rev-vdW-DF2 predicts that the band of the antisymmetric Hf-O stretch of O bonded to three Hf and Ti (mixed with the Hf-O stretch of O bonded to Hf and Ti; Ti-O stretch of O bonded to three Hf and Ti; one mode per cell) at the reacting site after the step O-H* + TiCl4 → O-TiCl3* + HCl on hydroxylated m-HfO₂(-111) (2.3 terminal OH and 2.3 μ-OH per nm²) (1.3 nm² cell) (remark: such values missed their lab check in r2SCAN+rVV10; the product may have lower forms; less sure, as it couples to atoms that were held) has a vibrational frequency in the harmonic approximation of 515 cm⁻¹.
rev-vdW-DF2 predicts that the band of the O-H stretch of hydrogen-bonded OH bonded to two Al (2 modes per cell) at the reacting site before the step O-H* + HfBr4 → O-HfBr3* + HBr on surface-hydroxylated α-Al₂O₃(0001) with bridge-bonded OH at an areal density of 15.3 nm⁻² (1.4 nm² cell) (remark: such values missed their lab check in r2SCAN+rVV10) has a harmonic band position averaged over modes with intensities as weights of 3428 cm⁻¹.
DFT (PBEsol) gives the band of the symmetric N-H stretch of weakly hydrogen-bonded NH2 bonded to Hf and Si (2 modes per cell) at the reacting site after the step N-HfCl3* + N2H4 → N-HfCl2(NHNH2)* + HCl (earlier: HfCl4 binds at N-H and loses Cl as HCl) on β-Si3N4(0001) with 6.0 NH2 and 6.0 NH per nm² (1.5 nm² cell) (remark: such values missed their lab check in r2SCAN+rVV10; the product may have lower forms) a harmonic band position averaged over modes with intensities as weights of 3304 cm⁻¹.
r2SCAN+rVV10 predicts that the band of the skeletal bend at C bonded to three C and O (mixed with the skeletal bend at Hf bonded to two Cl and three O; rock of CH3 bonded to C; one mode per cell) at the reacting site after the step O-HfCl3* + tBuOH → O-HfCl2(OtBu)* + HCl (earlier: HfCl4 binds at O-H and loses Cl as HCl) on α-cristobalite SiO₂(101) with a single-silanol density of 4.9 nm⁻² (1.6 nm² cell) (remark: such values missed their lab check in r2SCAN+rVV10; the product may have lower forms) has a vibrational frequency in the harmonic approximation of 481 cm⁻¹ and a vibrational wavenumber in the harmonic approximation with hydrogen exchanged for deuterium of 437 cm⁻¹.
HSE06 at r2SCAN's lattice predicts that Y on La's site next to interstitial H in hexagonal La2O3 (P-3m1) (charge -1, Cs symmetry, local vibrational mode: the highest of 4) has a harmonic mode frequency ω (70-site supercell, Brillouin zone sampled at one point) of 1038 cm⁻¹.
r2SCAN+rVV10 predicts that the band of the bend of OH bonded to Ga and In (the higher in wavenumber of 2 such; one mode per cell) at the reacting site after the step O-SiH3* + H2O → O-SiH2(OH)* + H2 (earlier: SiH3(NiPr2) binds at O-H and loses NiPr2 as HNiPr2) on a-InGaZnO₄ with 6.9 surface OH sites per nm² (1.2 nm² cell) (remark: such values missed their lab check in r2SCAN+rVV10; one small patch, and a learned potential made the glass; the product may have lower forms) has a vibrational frequency in the harmonic approximation of 1104 cm⁻¹ and a vibrational wavenumber in the harmonic approximation with hydrogen exchanged for deuterium of 811 cm⁻¹.
rev-vdW-DF2 predicts that the band of the Mo-C stretch of C bonded to three Mo, O and W (the lower in wavenumber of 2 such; one mode per cell) at the reacting site after the step W(CO)6 → W(CO)5* + CO* on bare Mo(110) (1.1 nm² cell) (remark: such values missed their lab check in r2SCAN+rVV10; the product may have lower forms) has a vibrational frequency in the harmonic approximation of 335 cm⁻¹.
DFT (PBEsol) predicts that the band of the symmetric Si-H stretch of SiH3 bonded to Si (one mode per cell) at the reacting site after the step Si2H6(g) → Si2H5* + H* (at two neighbouring top atoms (bare Si and bare Si)) on Si(111) with adsorbed H covering the rest of the surface (1.2 nm² cell) (remark: the product may have lower forms) has a vibrational frequency in the harmonic approximation of 2134 cm⁻¹.